Task: estimate the r2SCAN result for Si diffusion along the coincidence-site-lattice interface between Mo(110) and Ti-terminated TiN(111) (14:13 surface unit cells, twist angle 0.8°, in-plane strain in TiN of 0.2% and -2.7%) (remark: this method missed its lab check; an idealized interface; may depend on the cell's width).
Answer: Si interstitial(cy) migration barrier along [$\bar{1}$11] 2.15 eV and Si interstitial(cy) migration barrier along [1$\bar{1}$2] 2.15 eV